Simulation summary

- Nb(110) with 7.3 F/nm² on the terrace, etch step *NbF2 + *F → NbF3(g) (the Nb is an adatom, and takes F from the terrace), 1.23 nm² cell: rev-vdW-DF2//r2SCAN+rVV10 (remark: not checked against measurements) reaction energy with the adsorbed products as the final state 0.62 eV